Simulation summary

formula; space group; case; theory; E_vac − EF [eV]
HfNb3N4 (100); Imm2; 6.0 Å thin film; DFT-PBE; 3.8